{"formula": "strontium iron niobate (Sr2FeNbO6)", "sg": "P21/c", "xc": "r2SCAN+U", "single-axis rms displacement u_rms (Sr, 0 K) [Å]": 0.042, "single-axis rms displacement u_rms (Fe, 0 K) [Å]": 0.038, "single-axis rms displacement u_rms (Nb, 0 K) [Å]": 0.031, "single-axis rms displacement u_rms (O, 0 K) [Å]": 0.060}
{"formula": "CdSb-type zinc monoarsenide", "case": "n-type carriers", "xc": "r2SCAN+SOC", "remark": "The undoped crystal's own electrons and holes change the coefficient by 10 μV/K or more up to 10¹⁸ per cm³ at 600 K and up to 10¹⁹ at 900 K, and the second set's often at heavier doping and lower temperature too. Those values hang on the gap, and on giving electrons and holes the same relaxation time. r2SCAN usually makes a gap too narrow. HSE06 gives these bands a gap of 0.90 eV", "max. power factor/τ (T = 300 K) [×10¹⁰ W/(m K² s)]": 14, "max. power factor/τ (T = 600 K) [×10¹⁰ W/(m K² s)]": 38, "max. power factor/τ (T = 900 K) [×10¹⁰ W/(m K² s)]": 68}